hexagonal Zr-Fe-Sn compound Zr₆FeSn₂ (P-62m)
functional: DFT-PBEsol
K0: 117 GPa